Computed values

DFT-r2SCAN predicts that tetragonal GaNi<sub>2</sub>Ti<sub>2</sub>Sb in I-42d has a largest thickness-shear coupling k² of 0.8 %, a maximum e<sub>31</sub>,f of a clamped film of 0.47 C/m² and a largest energy harvesting figure of merit e<sub>31</sub>,f²/ε of 0.88 GPa.

r²SCAN+rVV10 and r²SCAN gives orthorhombic La<sub>3</sub>PSe<sub>6</sub> in Cmc2<sub>1</sub> a largest thickness-shear coupling k² of 0.7 %, a maximum e<sub>31</sub>,f of a clamped film of 0.17 C/m² and a largest energy harvesting figure of merit e<sub>31</sub>,f²/ε of 0.27 GPa.

DFT-r2SCAN gives monoclinic terbium calcium oxyborate in Cm a largest thickness-shear coupling k² of 7.8 %, a maximum e<sub>31</sub>,f of a clamped film of 0.73 C/m² and a largest energy harvesting figure of merit e<sub>31</sub>,f²/ε of 5.6 GPa.

DFT-r2SCAN gives Zn4SeS3 in P-43m a largest thickness-shear coupling k² of 0.2 %, a maximum e<sub>31</sub>,f of a clamped film of 0.09 C/m² and a largest energy harvesting figure of merit e<sub>31</sub>,f²/ε of 0.1 GPa.

r²SCAN+U and HSE06 gives TaNbV2O6 in R3 a largest thickness-shear coupling k² of 1.7 %, a maximum e<sub>31</sub>,f of a clamped film of 0.55 C/m² and a largest energy harvesting figure of merit e<sub>31</sub>,f²/ε of 1.8 GPa.

r²SCAN+rVV10 and r²SCAN gives triclinic AlGaMgTeSe<sub>3</sub> in P1 a largest thickness-shear coupling k² of 1.6 %, a maximum e<sub>31</sub>,f of a clamped film of 0.22 C/m² and a largest energy harvesting figure of merit e<sub>31</sub>,f²/ε of 0.63 GPa.

r²SCAN+U and HSE06 predicts that tetragonal GeVO<sub>4</sub> in I4<sub>1</sub>md has a largest thickness-shear coupling k² of 1.5 %, a maximum e<sub>31</sub>,f of a clamped film of 0.94 C/m² and a largest energy harvesting figure of merit e<sub>31</sub>,f²/ε of 2.6 GPa.

DFT-r2SCAN predicts that trigonal PtBaTeO<sub>6</sub> in P312 has a largest thickness-shear coupling k² of 2.1 %, a maximum e<sub>31</sub>,f of a clamped film of 0.44 C/m² and a largest energy harvesting figure of merit e<sub>31</sub>,f²/ε of 2.1 GPa.

DFT-r2SCAN gives monoclinic Cu<sub>3</sub>P<sub>11</sub> in Cm a largest thickness-shear coupling k² of 0.5 %, a maximum e<sub>31</sub>,f of a clamped film of 0.17 C/m² and a largest energy harvesting figure of merit e<sub>31</sub>,f²/ε of 0.28 GPa.

r²SCAN+rVV10 and r²SCAN gives As2P in Cm a largest thickness-shear coupling k² of 0.7 %, a maximum e<sub>31</sub>,f of a clamped film of 0.24 C/m² and a largest energy harvesting figure of merit e<sub>31</sub>,f²/ε of 0.5 GPa.

DFT-r2SCAN gives ZnO in P3m1 a largest thickness-shear coupling k² of 12.1 %, a maximum e<sub>31</sub>,f of a clamped film of 1.16 C/m² and a largest energy harvesting figure of merit e<sub>31</sub>,f²/ε of 15.0 GPa.

DFT-r2SCAN gives triclinic lanthanum disilicate in P1 a largest thickness-shear coupling k² of 1.9 %, a maximum e<sub>31</sub>,f of a clamped film of 0.44 C/m² and a largest energy harvesting figure of merit e<sub>31</sub>,f²/ε of 1.7 GPa.

DFT-r2SCAN predicts that orthorhombic AlZnON in Pca2<sub>1</sub> has a largest thickness-shear coupling k² of 6.5 %, a maximum e<sub>31</sub>,f of a clamped film of 1.07 C/m² and a largest energy harvesting figure of merit e<sub>31</sub>,f²/ε of 12.4 GPa.

DFT-r2SCAN gives cubic NiDySb in F-43m a largest thickness-shear coupling k² of 1.3 %, a maximum e<sub>31</sub>,f of a clamped film of 0.43 C/m² and a largest energy harvesting figure of merit e<sub>31</sub>,f²/ε of 1.0 GPa.

DFT-r2SCAN predicts that Cu3VTe2S2 in Cmm2 has a largest thickness-shear coupling k² of 2.1 %, a maximum e<sub>31</sub>,f of a clamped film of 0.20 C/m² and a largest energy harvesting figure of merit e<sub>31</sub>,f²/ε of 0.53 GPa.

DFT-r2SCAN gives orthorhombic ZnMgO<sub>2</sub> in Pna2<sub>1</sub> a largest thickness-shear coupling k² of 20.9 %, a maximum e<sub>31</sub>,f of a clamped film of 1.44 C/m² and a largest energy harvesting figure of merit e<sub>31</sub>,f²/ε of 26.2 GPa.

DFT-r2SCAN predicts that hexagonal Dy<sub>3</sub>WO<sub>9</sub>B in P6<sub>3</sub> has a largest thickness-shear coupling k² of 5.3 %, a maximum e<sub>31</sub>,f of a clamped film of 0.72 C/m² and a largest energy harvesting figure of merit e<sub>31</sub>,f²/ε of 3.8 GPa.

DFT-r2SCAN gives hexagonal InCa<sub>3</sub>Na<sub>3</sub>P<sub>4</sub> in P6<sub>3</sub>mc a largest thickness-shear coupling k² of 2.1 %, a maximum e<sub>31</sub>,f of a clamped film of 0.39 C/m² and a largest energy harvesting figure of merit e<sub>31</sub>,f²/ε of 1.1 GPa.

r²SCAN+U and HSE06 gives triclinic W<sub>3</sub>V<sub>5</sub>O<sub>20</sub> in P1 a largest thickness-shear coupling k² of 5.1 %, a maximum e<sub>31</sub>,f of a clamped film of 0.68 C/m² and a largest energy harvesting figure of merit e<sub>31</sub>,f²/ε of 3.7 GPa.

r²SCAN+rVV10 and r²SCAN gives cubic RhThSb in F-43m a largest thickness-shear coupling k² of 0.8 %, a maximum e<sub>31</sub>,f of a clamped film of 0.38 C/m² and a largest energy harvesting figure of merit e<sub>31</sub>,f²/ε of 0.63 GPa.

DFT-r2SCAN gives lanthanum borogermanate stillwellite in P3<sub>1</sub> a largest thickness-shear coupling k² of 1.1 %, a maximum e<sub>31</sub>,f of a clamped film of 0.41 C/m² and a largest energy harvesting figure of merit e<sub>31</sub>,f²/ε of 1.7 GPa.

DFT-r2SCAN gives tetragonal InMg<sub>2</sub>AgS<sub>4</sub> in I-42m a largest thickness-shear coupling k² of 4.4 %, a maximum e<sub>31</sub>,f of a clamped film of 0.31 C/m² and a largest energy harvesting figure of merit e<sub>31</sub>,f²/ε of 1.5 GPa.

DFT-r2SCAN gives orthorhombic Al<sub>2</sub>BiLaO<sub>6</sub> in Imm2 a largest thickness-shear coupling k² of 9.3 %, a maximum e<sub>31</sub>,f of a clamped film of 2.10 C/m² and a largest energy harvesting figure of merit e<sub>31</sub>,f²/ε of 7.7 GPa.

DFT-r2SCAN predicts that orthorhombic MgSiAsP in I2<sub>1</sub>2<sub>1</sub>2<sub>1</sub> has a largest thickness-shear coupling k² of 0.8 %, a maximum e<sub>31</sub>,f of a clamped film of 0.25 C/m² and a largest energy harvesting figure of merit e<sub>31</sub>,f²/ε of 0.65 GPa.